First-principles data

With r2SCAN+rVV10, we obtain for the reaction O-H* + (O)2Si(OEt)2* → (O)3Si(OEt)* + EtOH (later ligand exchange; following O-H* + Si(OEt)4 → O-Si(OEt)3* + EtOH and then O-H* + O-Si(OEt)3* → (O)2Si(OEt)2* + EtOH; the grafted Si is bonded to two O of the surface) on amorphous SiO2 with 4.1 OH/nm² (cell cross-section 1.45 nm² parallel to the surface) (remark: this method missed its lab check on barriers; may be largely strain; one patch of a glass that a learned potential made) an activation barrier of 1.81 eV and a reverse activation barrier measured from the adsorbed final state of 0.88 eV.